rhombohedral Zr$_{5}$Hf$_{2}$B$_{4}$N$_{4}$ (space group R$\bar{3}$m), (10$\bar{1}$7) slab | r2SCAN | work function 3.48 eV
triclinic Hf$_{5}$U$_{2}$Th$_{2}$P$_{10}$ (space group P$\bar{1}$), (001) slab | r2SCAN | work function 3.74 eV
Pt2CuAl (space group P4/mmm), (103) surface | r2SCAN | work function 4.97 eV
Heusler GaVRu$_{2}$, (311) slab | r2SCAN | work function 4.23 eV
tetragonal NbTa (space group P4/nmm), (210) slab | r2SCAN | work function 4.02 eV
1T-silicon ditelluride, (01$\bar{1}$3) slab | r²SCAN+D4 | work function 4.89 eV
tetragonal NiB (nickel monoboride) (space group P4$_{2}$/nmc), (113) slab, without spin polarization | r2SCAN | work function 5.17 eV
La2Ru (space group Pnma), (010) surface | r2SCAN | work function 2.70 eV